neltnerite (CaMn6SiO12) | r2SCAN+U | E(trial's own order) − E(lowest order found, collinear or not): 0.0 meV per magnetic atom | non-collinear energy gain ΔE at fixed cell and atomic positions: 0.0 meV per magnetic atom | noncollinear stabilization energy relative to the most stable collinear configuration: 0.0 meV per magnetic atom | energy gain of noncoplanar order over the lowest coplanar or collinear state: 0.0 meV per magnetic atom | energy gain of the most stable spin configuration, collinear or otherwise, over ferromagnetic alignment: 0.0 meV per magnetic atom | net magnetization μ₀M with unconstrained spin directions: 1.31 T
copper oxide (Cu2O3) in R-3c | r2SCAN+U | E(trial's own order) − E(lowest order found, collinear or not): 0.0 meV per magnetic atom | non-collinear energy gain ΔE at fixed cell and atomic positions: 0.0 meV per magnetic atom | noncollinear stabilization energy relative to the most stable collinear configuration: 0.0 meV per magnetic atom | energy gain of noncoplanar order over the lowest coplanar or collinear state: 0.0 meV per magnetic atom | energy gain of the most stable spin configuration, collinear or otherwise, over ferromagnetic alignment: 99 meV per magnetic atom | net magnetization μ₀M with unconstrained spin directions: 0.00 T
iron oxide (Fe2O3) in C2/m | r2SCAN+U | E(trial's own order) − E(lowest order found, collinear or not): 10.0 meV per magnetic atom | non-collinear energy gain ΔE at fixed cell and atomic positions: 11.9 meV per magnetic atom | angle between the closest noncollinear magnetic moments: 127 deg | noncollinear stabilization energy relative to the most stable collinear configuration: 10.0 meV per magnetic atom | energy gain of noncoplanar order over the lowest coplanar or collinear state: 0.8 meV per magnetic atom | energy gain of the most stable spin configuration, collinear or otherwise, over ferromagnetic alignment: 224 meV per magnetic atom
sodium molybdenum oxide (NaMoO2) in R-3m | r2SCAN+U | E(trial's own order) − E(lowest order found, collinear or not): 0.0 meV per magnetic atom | non-collinear energy gain ΔE at fixed cell and atomic positions: 16.4 meV per magnetic atom | noncollinear stabilization energy relative to the most stable collinear configuration: 0.0 meV per magnetic atom | energy gain of noncoplanar order over the lowest coplanar or collinear state: 0.0 meV per magnetic atom | energy gain of the most stable spin configuration, collinear or otherwise, over ferromagnetic alignment: 121 meV per magnetic atom | net magnetization μ₀M with unconstrained spin directions: 0.00 T
calcium iron oxide (Ca2Fe3O7) in P2_1 | r²SCAN | E(trial's own order) − E(lowest order found, collinear or not): 28.2 meV per magnetic atom | non-collinear energy gain ΔE at fixed cell and atomic positions: 0.0 meV per magnetic atom | noncollinear stabilization energy relative to the most stable collinear configuration: 0.0 meV per magnetic atom | energy gain of noncoplanar order over the lowest coplanar or collinear state: 0.0 meV per magnetic atom | energy gain of the most stable spin configuration, collinear or otherwise, over ferromagnetic alignment: 209 meV per magnetic atom | net magnetization μ₀M with unconstrained spin directions: 0.00 T
bismuth technetium oxide (Bi2Tc2O7) in Ima2 | r²SCAN | E(trial's own order) − E(lowest order found, collinear or not): 0.0 meV per magnetic atom | non-collinear energy gain ΔE at fixed cell and atomic positions: 0.0 meV per magnetic atom | noncollinear stabilization energy relative to the most stable collinear configuration: 0.0 meV per magnetic atom | energy gain of noncoplanar order over the lowest coplanar or collinear state: 0.0 meV per magnetic atom | energy gain of the most stable spin configuration, collinear or otherwise, over ferromagnetic alignment: 128 meV per magnetic atom | net magnetization μ₀M with unconstrained spin directions: 0.00 T
Mn2Sc2SiF6 in Fd-3m | r2SCAN+U | E(trial's own order) − E(lowest order found, collinear or not): 0.0 meV per magnetic atom | non-collinear energy gain ΔE at fixed cell and atomic positions: 0.0 meV per magnetic atom | noncollinear stabilization energy relative to the most stable collinear configuration: 0.0 meV per magnetic atom | energy gain of noncoplanar order over the lowest coplanar or collinear state: 0.0 meV per magnetic atom | energy gain of the most stable spin configuration, collinear or otherwise, over ferromagnetic alignment: 0.0 meV per magnetic atom | net magnetization μ₀M with unconstrained spin directions: 0.66 T
bismuth manganese oxide (Bi5Mn7O18) in P-1 | r²SCAN | E(trial's own order) − E(lowest order found, collinear or not): 3.8 meV per magnetic atom | non-collinear energy gain ΔE at fixed cell and atomic positions: 1.6 meV per magnetic atom | noncollinear stabilization energy relative to the most stable collinear configuration: 3.8 meV per magnetic atom | energy gain of the most stable spin configuration, collinear or otherwise, over ferromagnetic alignment: 26 meV per magnetic atom
Ba2CuSbO6 in Fm-3m | r2SCAN+U | E(trial's own order) − E(lowest order found, collinear or not): 0.0 meV per magnetic atom | non-collinear energy gain ΔE at fixed cell and atomic positions: 0.0 meV per magnetic atom | noncollinear stabilization energy relative to the most stable collinear configuration: 0.0 meV per magnetic atom | energy gain of noncoplanar order over the lowest coplanar or collinear state: 0.0 meV per magnetic atom | energy gain of the most stable spin configuration, collinear or otherwise, over ferromagnetic alignment: 43 meV per magnetic atom | net magnetization μ₀M with unconstrained spin directions: 0.00 T
Ag3Fe3Sc2O3F12 in R32 | r²SCAN | E(trial's own order) − E(lowest order found, collinear or not): 13.8 meV per magnetic atom | non-collinear energy gain ΔE at fixed cell and atomic positions: 22.5 meV per magnetic atom | angle between the closest noncollinear magnetic moments: 120 deg | noncollinear stabilization energy relative to the most stable collinear configuration: 13.8 meV per magnetic atom | energy gain of noncoplanar order over the lowest coplanar or collinear state: 0.0 meV per magnetic atom | energy gain of the most stable spin configuration, collinear or otherwise, over ferromagnetic alignment: 283 meV per magnetic atom
iron rhodium oxide (FeRhO3) in P6_3/mmc | r2SCAN+U | E(trial's own order) − E(lowest order found, collinear or not): 19.7 meV per magnetic atom | non-collinear energy gain ΔE at fixed cell and atomic positions: 22.5 meV per magnetic atom | angle between the closest noncollinear magnetic moments: 120 deg | noncollinear stabilization energy relative to the most stable collinear configuration: 19.7 meV per magnetic atom | energy gain of noncoplanar order over the lowest coplanar or collinear state: 0.0 meV per magnetic atom | energy gain of the most stable spin configuration, collinear or otherwise, over ferromagnetic alignment: 282 meV per magnetic atom
iron molybdenum oxide (Fe3Mo2O9) in P2_1 | r2SCAN+U | E(trial's own order) − E(lowest order found, collinear or not): 1.4 meV per magnetic atom | non-collinear energy gain ΔE at fixed cell and atomic positions: 1.1 meV per magnetic atom | angle between the closest noncollinear magnetic moments: 141 deg | noncollinear stabilization energy relative to the most stable collinear configuration: 1.4 meV per magnetic atom | energy gain of noncoplanar order over the lowest coplanar or collinear state: 0.0 meV per magnetic atom | energy gain of the most stable spin configuration, collinear or otherwise, over ferromagnetic alignment: 194 meV per magnetic atom
iron scandium iridium oxide (Fe3ScIr2O9) in P6_3/mcm | r²SCAN | E(trial's own order) − E(lowest order found, collinear or not): 16.7 meV per magnetic atom | non-collinear energy gain ΔE at fixed cell and atomic positions: 23.7 meV per magnetic atom | angle between the closest noncollinear magnetic moments: 120 deg | noncollinear stabilization energy relative to the most stable collinear configuration: 16.7 meV per magnetic atom | energy gain of noncoplanar order over the lowest coplanar or collinear state: 0.0 meV per magnetic atom | energy gain of the most stable spin configuration, collinear or otherwise, over ferromagnetic alignment: 311 meV per magnetic atom
iron oxide (Fe5O7) in Cm | r2SCAN+U | E(trial's own order) − E(lowest order found, collinear or not): 0.0 meV per magnetic atom | non-collinear energy gain ΔE at fixed cell and atomic positions: 0.0 meV per magnetic atom | noncollinear stabilization energy relative to the most stable collinear configuration: 0.0 meV per magnetic atom | energy gain of noncoplanar order over the lowest coplanar or collinear state: 0.0 meV per magnetic atom | energy gain of the most stable spin configuration, collinear or otherwise, over ferromagnetic alignment: 116 meV per magnetic atom | net magnetization μ₀M with unconstrained spin directions: 0.40 T
Ba3SrTa2Mo2O12 in Pn-3m | r²SCAN | E(trial's own order) − E(lowest order found, collinear or not): 10.0 meV per magnetic atom | non-collinear energy gain ΔE at fixed cell and atomic positions: 0.0 meV per magnetic atom | noncollinear stabilization energy relative to the most stable collinear configuration: 0.0 meV per magnetic atom | energy gain of noncoplanar order over the lowest coplanar or collinear state: 0.0 meV per magnetic atom | energy gain of the most stable spin configuration, collinear or otherwise, over ferromagnetic alignment: 145 meV per magnetic atom | net magnetization μ₀M with unconstrained spin directions: 0.00 T
Li6Mn4TeF12 in I-43m | r2SCAN+U | E(trial's own order) − E(lowest order found, collinear or not): 0.0 meV per magnetic atom | non-collinear energy gain ΔE at fixed cell and atomic positions: 0.0 meV per magnetic atom | noncollinear stabilization energy relative to the most stable collinear configuration: 0.0 meV per magnetic atom | energy gain of noncoplanar order over the lowest coplanar or collinear state: 0.0 meV per magnetic atom | energy gain of the most stable spin configuration, collinear or otherwise, over ferromagnetic alignment: 4 meV per magnetic atom | net magnetization μ₀M with unconstrained spin directions: 0.00 T
Ca2MnOsO6 in P21/c | r2SCAN+U | E(trial's own order) − E(lowest order found, collinear or not): 0.0 meV per magnetic atom | non-collinear energy gain ΔE at fixed cell and atomic positions: 0.0 meV per magnetic atom | noncollinear stabilization energy relative to the most stable collinear configuration: 0.0 meV per magnetic atom | energy gain of noncoplanar order over the lowest coplanar or collinear state: 0.0 meV per magnetic atom | energy gain of the most stable spin configuration, collinear or otherwise, over ferromagnetic alignment: 95 meV per magnetic atom | net magnetization μ₀M with unconstrained spin directions: 0.00 T
FeScO3 in P63cm | r2SCAN+U | E(trial's own order) − E(lowest order found, collinear or not): 13.6 meV per magnetic atom | non-collinear energy gain ΔE at fixed cell and atomic positions: 17.7 meV per magnetic atom | angle between the closest noncollinear magnetic moments: 120 deg | noncollinear stabilization energy relative to the most stable collinear configuration: 13.6 meV per magnetic atom | energy gain of noncoplanar order over the lowest coplanar or collinear state: 0.0 meV per magnetic atom | energy gain of the most stable spin configuration, collinear or otherwise, over ferromagnetic alignment: 192 meV per magnetic atom
copper iron rhodium oxide (CuFeRh2O5) in P-6m2 | r2SCAN+U | E(trial's own order) − E(lowest order found, collinear or not): 19.4 meV per magnetic atom | non-collinear energy gain ΔE at fixed cell and atomic positions: 24.0 meV per magnetic atom | angle between the closest noncollinear magnetic moments: 120 deg | noncollinear stabilization energy relative to the most stable collinear configuration: 19.4 meV per magnetic atom | energy gain of noncoplanar order over the lowest coplanar or collinear state: 0.0 meV per magnetic atom | net magnetization μ₀M with unconstrained spin directions: 0.00 T
MnAl3PS4 in P3m1 | r2SCAN+rVV10 | E(trial's own order) − E(lowest order found, collinear or not): 22.6 meV per magnetic atom | non-collinear energy gain ΔE at fixed cell and atomic positions: 27.1 meV per magnetic atom | angle between the closest noncollinear magnetic moments: 120 deg | noncollinear stabilization energy relative to the most stable collinear configuration: 22.6 meV per magnetic atom | energy gain of noncoplanar order over the lowest coplanar or collinear state: 0.0 meV per magnetic atom | energy gain of the most stable spin configuration, collinear or otherwise, over ferromagnetic alignment: 210 meV per magnetic atom
calcium copper oxide (Ca5Cu6O12) in P2/c | r2SCAN+U | E(trial's own order) − E(lowest order found, collinear or not): 0.0 meV per magnetic atom | non-collinear energy gain ΔE at fixed cell and atomic positions: 0.0 meV per magnetic atom | noncollinear stabilization energy relative to the most stable collinear configuration: 0.0 meV per magnetic atom | energy gain of noncoplanar order over the lowest coplanar or collinear state: 0.0 meV per magnetic atom | energy gain of the most stable spin configuration, collinear or otherwise, over ferromagnetic alignment: 3 meV per magnetic atom | net magnetization μ₀M with unconstrained spin directions: 0.00 T